Calculated properties

- Ti<sub>2</sub>MnSr<sub>3</sub>O<sub>9</sub> (space group P4/mmm): r2SCAN magnetic moment 0.00 Bohr magnetons per atom
- WCd<sub>16</sub>Hg<sub>15</sub>O<sub>16</sub>Se<sub>16</sub> (space group P1): r2SCAN (remark: the magnetic order is undecided) magnetic moment 0.03 Bohr magnetons per atom
- RbNpO3 (space group Pm-3m): r2SCAN (remark: the magnetic order is undecided) magnetic moment 0.40 Bohr magnetons per atom
- In<sub>2</sub>Pt<sub>3</sub> (space group P6<sub>3</sub>/mmc): r2SCAN magnetic moment 0.00 Bohr magnetons per atom
- HfY<sub>4</sub>N<sub>5</sub> (space group C2/m): r2SCAN magnetic moment 0.00 Bohr magnetons per atom
- Al<sub>4</sub>CON<sub>2</sub> (space group I-42m): r2SCAN+rVV10 magnetic moment 0.00 Bohr magnetons per atom
- Bi<sub>2</sub>SbSe<sub>3</sub> (space group P-3m1): r2SCAN magnetic moment 0.00 Bohr magnetons per atom
- Cu<sub>2</sub>LiPSe<sub>4</sub> (space group I-42m): r2SCAN+rVV10 magnetic moment 0.00 Bohr magnetons per atom
- wolframite-type MnMoO4 (space group P2/c): r2SCANh magnetic moment 0.00 Bohr magnetons per atom
- Ti3Zn2Ga (space group Cmmm): PBEsol magnetic moment 0.00 Bohr magnetons per atom
- Hf<sub>3</sub>LaN<sub>4</sub> (space group R-3m): r2SCAN magnetic moment 0.00 Bohr magnetons per atom
- Fe<sub>2</sub>DySiC (space group Cmcm): r2SCAN (remark: 4f moments left out) magnetic moment 0.00 Bohr magnetons per atom
- orthorhombic SnZnN<sub>2</sub> (space group Pna2<sub>1</sub>): r2SCAN magnetic moment 0.00 Bohr magnetons per atom
- Sc5SiSe4 (space group I4/m): PBEsol magnetic moment 0.00 Bohr magnetons per atom
- In<sub>7</sub>Cu<sub>16</sub>SbO<sub>32</sub> (space group C2): r2SCAN magnetic moment 0.00 Bohr magnetons per atom
- Al<sub>8</sub>In<sub>24</sub>AsP<sub>31</sub> (space group R3m): r2SCANh magnetic moment 0.00 Bohr magnetons per atom
- In<sub>3</sub>CdSr<sub>2</sub> (space group Cm): r2SCAN+rVV10 magnetic moment 0.00 Bohr magnetons per atom
- WGe (space group P2<sub>1</sub>3): r2SCAN magnetic moment 0.00 Bohr magnetons per atom
- Th2ZnGa3 (space group Fmmm): r2SCAN+rVV10 magnetic moment 0.00 Bohr magnetons per atom
- GaPt<sub>4</sub>Mg<sub>3</sub> (space group I4/mmm): r2SCAN magnetic moment 0.00 Bohr magnetons per atom
- NaSiP (space group P63mc): r2SCAN+rVV10 magnetic moment 0.00 Bohr magnetons per atom
- Ga<sub>5</sub>Ni<sub>3</sub>Zr<sub>2</sub> (space group Ibam): r2SCAN (remark: the magnetic order is undecided) magnetic moment 0.03 Bohr magnetons per atom
- alpha-W<sub>2</sub>C (space group P-3m1): r2SCAN magnetic moment 0.00 Bohr magnetons per atom
- Ba7LuAl16O32 (space group P1): r2SCAN (remark: the magnetic order is undecided) magnetic moment 0.02 Bohr magnetons per atom